DFT results

Within PBEsol on r²SCAN+rVV10 geometries, a shorted MIM capacitor with a wurtzite AlN(0001) dielectric and W(110) electrodes (8 cation planes thick, bcc W strained to fit the film, abrupt single-domain model, polarized from bottom to top, with one N vacancy in the layer of cation plane 5 from the bottom, one per 42 Å², neutral cell) (remark: not checked against measurements) is found to have an uncorrected E_form per vacancy with μ set by N₂ at 0 K of 5.35 eV.